Computed values

Within HSE06 on r2SCAN geometries, As substituting for Ga at the As core of a pure-edge Lomer dislocation in GaAs (F-43m) (Burgers vector 1/2⟨110⟩, line along ⟨110⟩, glide plane (001), core structure: 5/7 ring, one defect per 16.0 Å of line) (remark: the same calculation in r2SCAN missed its lab check in Si; the crystal between the cell's cores is strongly sheared) is found to have a segregation energy to the dislocation with E_F at VBM + 0.28 eV, sign chosen so that positive means attraction of 0.26 eV and a segregation energy to the dislocation with E_F at VBM + 0.69 eV, sign chosen so that positive means attraction of 0.89 eV. Iron on the silicon sublattice at the C-core 90° Shockley partial dislocation in SiC (F-43m) (Burgers vector 1/6⟨112⟩, line along ⟨110⟩, glide plane (111), core structure: glide set, with the double-period reconstruction, one defect per 12.3 Å of line) was studied in HSE06 on r2SCAN geometries (remark: the same calculation in r2SCAN missed its lab check in Si), where its defect–dislocation binding energy at midgap E_F, q = 0 at the core and q = -1 in the bulk, positive for attraction equals 1.26 eV, its segregation energy to the dislocation for charge state 0, sign chosen so that positive means attraction equals 1.41 eV and its segregation energy to the dislocation for charge state -1, sign chosen so that positive means attraction equals 0.74 eV.